Formula; Symmetry; Method; Result
CuMg4Ca; No. 51; DFT (r2SCAN); "mean Bader charge on calcium atoms 1.28 e; mean Bader charge on magnesium atoms 0.67 e; mean Bader charge on copper atoms -3.95 e"
MgAl2Se4; I-42m; r²SCAN+rVV10; average volume per atom 24.9 Å³ per atom
Mn2Si; No. 189; DFT (r2SCAN); "absorption cross section per unit volume of a small sphere in water from 400 to 700 nm 15 μm²/μm³; absorption cross section per unit volume of a small sphere in water from 700 to 1350 nm 4.6 μm²/μm³"
Zr7Ca2O16; No. 148; r²SCAN shifted to the HSE06 gap; "refractive index extrapolated to infinite wavelength 2.04; electronic contribution to the dielectric constant 4.17; n(589 nm) 2.08; double refraction at long wavelengths 0.037; birefringence Δn at 589 nm 0.041; Vd 41"
Ni3MnHf2; No. 194; DFT (r2SCAN); electronic DOS at the Fermi energy 0.74 per eV per atom
BaAg2SiTeS3; Cm; r²SCAN+rVV10; "mh* at 13° from [101] 0.38 m₀; hole effective mass along [010] 0.49 m₀; mh* at 5° from [10−1] 0.79 m₀"
Al2Au3Ag2; No. 12; DFT (r2SCAN); ΔHf -0.17 eV per atom
NiTa2As; No. 11; DFT (r2SCAN); ΔHf -0.46 eV per atom
ScLa3S6; No. 11; r²SCAN + spin-orbit coupling; "valence-band spin splitting 0.00 meV; coefficient α of the SOC-induced valence-band spin splitting 0.00 eV Å; conduction-band spin splitting Δc 0.00 meV; SOC-induced spin-splitting parameter α (conduction band) 0.00 eV Å"
SnNbCo2; No. 225; DFT (r2SCAN); "intensity reflection coefficient at 450 nm 59 %; intensity reflection coefficient at 550 nm 59 %; intensity reflection coefficient at 633 nm 56 %; intensity reflection coefficient at 650 nm 54 %"
Ni2SrRb3F9; No. 164; r²SCAN+U; net magnetization 0.00 μ_B/atom
CoScP; No. 62; DFT (r2SCAN); "mean Bader charge on scandium atoms 1.55 e; mean Bader charge on cobalt atoms -0.21 e; mean Bader charge on phosphorus atoms -1.34 e"